Calculated properties

1. isolated Mo adatom at the A-type step (square microfacet) of Cu(111): DFT (PBEsol) (remark: the adatom is metastable, as it's lower once it enters or rearranges the surface) energy at the step's foot relative to the terrace -1.007 eV
2. a single Ir adatom at a B step (with a triangular microfacet), with Mg in every second site of its edge, of Ir(111): RPBE (remark: the adatom is metastable, as it's lower once it enters or rearranges the surface; the added element's arrangement is assumed) energy at the step's foot relative to the terrace -0.830 eV
3. single Ru adatom at a B step (with a triangular microfacet) of Ru(0001), with Al in every third edge site: r2SCAN+rVV10 (remark: the program warned about an electronic state; functionals disagree on its spin; the slab's magnetism may be an artefact; the added element's arrangement is assumed) energy at the step's foot relative to the terrace -0.578 eV